Compound & Case & Method & Remark & Result \\
\hline
AlMe3 adsorbed on bare rutile TiO2(110) & molecular adsorbate, areal density 0.87 nm⁻² & r²SCAN+rVV10 & not checked against measurements; partly dissociated, with a bond stretched by over 18%; depends on the slab's thickness; at best metastable, as a reacted form is lower in r2SCAN+rVV10 & adsorption energy (against half a free Al2Me6 molecule) -1.00 eV \\
a-Si$_{3}$N$_{4}$ with an areal density of 4.3 per nm² for NH$_{2}$ and 4.3 per nm² for NH & reaction N-H* + WCl5 → N-WCl4* + HCl at a full inhibitor layer of acetylacetone (enol) (bound by Hacac + NH2* → C5H7O2* + NH3; 3.4 per nm²), A = 1.16 nm², P = 10 Pa & transition-state theory on optB88-vdW//r²SCAN+rVV10 & not checked against measurements; a structure isn't fully relaxed; from a constrained structure, not a true saddle; its edge-sharing tetrahedra may be unusually reactive; one patch of a glass that a learned potential made; other bonds change too; the slab has a lower form; with estimated vibrations & log10 of the rate constant of the reaction from the adsorbed state in s⁻¹ (400 °C) -20.5 \\